DFT results

Formula	Symmetry	Functional	Remark	Largest single-site spin moment (m_max) [μ_B]
orthorhombic U₂PdS₄	Fdd2	HLE17	doubtful: the moment doesn't fit the electron count, so bands are partly filled on this k-mesh	2.489